First-principles data

Task: estimate the HSE06 result for the neutral aluminum self-interstitial (Alᵢ) in BaPt₄Al₆ (space group P6̄m2, no. 187) (33 atoms per supercell).
Answer: near-Fermi-level density of states (DOS, window half-width ≈ 0.4 eV) 0.272 states/eV per atom

Task: estimate the rMS-RPBEl result for a neutral vacancy on the molybdenum sublattice (VMo) (site 1 of 2) in Ta₅Mo₃ (space group P4/mmm, no. 123) (32 atoms per supercell).
Answer: near-Fermi-level density of states (DOS, window half-width ≈ 0.4 eV) 0.855 states/eV per atom

Task: estimate the r2SCAN result for palladium at the platinum position (PdPt) in CaPtGa₆ (space group P4/mmm, no. 123) (sublattice concentration 1/4).
Answer: near-Fermi-level density of states (DOS, window half-width ≈ 0.4 eV) 0.270 states/eV per atom

Task: estimate the r2SCAN result for sulfur at the oxygen position (SO) in Zr₃Al₂O (space group P4₁32, no. 213) (sublattice concentration 1/4).
Answer: near-Fermi-level density of states (DOS, window half-width ≈ 0.4 eV) 0.465 states/eV per atom

Q: What does MVS give for V₂TiGa₂ (space group P4/mbm, no. 127)?
A: The near-Fermi-level density of states (DOS, window half-width ≈ 0.4 eV) is 0.728 states/eV per atom.

Task: estimate the r2SCAN result for a neutral vacancy on the titanium sublattice (VTi) (site 2 of 5) in HfTi₇C₂N₂ (space group Pmm2, no. 25) (36 atoms per supercell).
Answer: near-Fermi-level density of states (DOS, window half-width ≈ 0.4 eV) 0.609 states/eV per atom

Task: estimate the r2SCAN+SOC result for AgPSe (space group Pnma).
Answer: near-Fermi-level density of states (DOS, window half-width ≈ 0.4 eV) 0.120 states/eV per atom

Task: estimate the r2SCAN result for neutral silicon on the platinum site (Si_Pt) (5-fold site) in La₂VPt₃Si₄ (space group P4̄m2, no. 115) (30 atoms per supercell).
Answer: near-Fermi-level density of states (DOS, window half-width ≈ 0.4 eV) 0.408 states/eV per atom, spin polarization near the Fermi level 17.35 %, cell spin magnetic moment 6.289 Bohr magnetons and maximum atom-resolved spin moment 2.019 Bohr magnetons

Task: estimate the PBEsol result for selenium at the phosphorus position (SeP) in SrFe₂P₄ (space group I4/mmm, no. 139) (sublattice concentration 1/16).
Answer: near-Fermi-level density of states (DOS, window half-width ≈ 0.4 eV) 0.566 states/eV per atom

Task: estimate the HSE06 result for PtPd₃Cu₃ (space group R3̄, no. 148).
Answer: near-Fermi-level density of states (DOS, window half-width ≈ 0.4 eV) 0.570 states/eV per atom

Task: estimate the HSE06 result for MgZr2Rh (space group P4mm).
Answer: near-Fermi-level density of states (DOS, window half-width ≈ 0.4 eV) 0.413 states/eV per atom

Task: estimate the optB86b-vdW result for Hf substituting for Ca in CaAu2Al (space group P63/mmc) (1 in 8).
Answer: near-Fermi-level density of states (DOS, window half-width ≈ 0.4 eV) 0.408 states/eV per atom

Q: What does PBEsol give for a neutral vacancy on the selenium sublattice (VSe) (next to 1 Ag, 1 Mn and 2 Sn) in AgMnSnSe₄ (space group Imma, no. 74) (28 atoms per supercell)?
A: The near-Fermi-level density of states (DOS, window half-width ≈ 0.4 eV) is 0.412 states/eV per atom, the spin polarization near the Fermi level is 2.83 %, the cell spin magnetic moment is 11.63 Bohr magnetons and the maximum atom-resolved spin moment is 3.580 Bohr magnetons.

Q: What does rMS-RPBEl give for lead at the silicon position (PbSi) (site 1 of 3) in Ba₂MgZn₃Si₄ (space group P4̄m2, no. 115) (Pb doping level: 25%)?
A: The near-Fermi-level density of states (DOS, window half-width ≈ 0.4 eV) is 0.195 states/eV per atom.

Q: What does OFR2 give for Nb₂CrMo₃ (space group R3̄m, no. 166)?
A: The near-Fermi-level density of states (DOS, window half-width ≈ 0.4 eV) is 1.072 states/eV per atom and the mixing energy relative to NbCr₂ and NbMo₂ in the Fd3̄m structure is 18.53 meV/atom.

Q: What does HSE06 give for a neutral Sr vacancy in Sr2Au4AgSn3 (space group P-4m2) (30-atom cell)?
A: The near-Fermi-level density of states (DOS, window half-width ≈ 0.4 eV) is 0.339 states/eV per atom.

Q: What does vdW-DF3-opt1 give for lithium at the palladium position (LiPd) (next to 11 Ag and 1 Pd) in Pd₃Ag₁₃ (space group Amm2, no. 38) (sublattice concentration 1/6)?
A: The near-Fermi-level density of states (DOS, window half-width ≈ 0.4 eV) is 0.273 states/eV per atom.

Task: estimate the PBEsol result for Ti₃Pd₅ (space group P4/mmm, no. 123).
Answer: near-Fermi-level density of states (DOS, window half-width ≈ 0.4 eV) 0.765 states/eV per atom

Task: estimate the TM result for a neutral V vacancy in TaNb4VC3 (space group P1) (36-atom cell).
Answer: near-Fermi-level density of states (DOS, window half-width ≈ 0.4 eV) 0.528 states/eV per atom

Q: What does r2SCAN give for As substituting for Si (4-fold site) in La2TiRh4Si3 (space group C222) (1 in 9)?
A: The near-Fermi-level density of states (DOS, window half-width ≈ 0.4 eV) is 0.624 states/eV per atom.

Q: What does PBEsol give for zinc at the aluminum position (ZnAl) (site 6 of 10) in Ag₃Al₅ (space group P3m1, no. 156) (Zn doping level: 10%)?
A: The near-Fermi-level density of states (DOS, window half-width ≈ 0.4 eV) is 0.347 states/eV per atom.

Task: estimate the SG4 result for a neutral H interstitial in BaAg10Zn2 (space group P-1) (26-atom cell).
Answer: near-Fermi-level density of states (DOS, window half-width ≈ 0.4 eV) 0.312 states/eV per atom

Q: What does PBEsol give for a neutral vacancy on the copper sublattice (VCu) (site 1 of 2) in Cu₃AsSe₄ (space group Pmn2₁, no. 31) (32 atoms per supercell)?
A: The near-Fermi-level density of states (DOS, window half-width ≈ 0.4 eV) is 0.383 states/eV per atom.

Q: What does r2SCAN give for a neutral V vacancy (6-fold site) in Ti2V11 (space group R-3m) (52-atom cell)?
A: The near-Fermi-level density of states (DOS, window half-width ≈ 0.4 eV) is 1.272 states/eV per atom.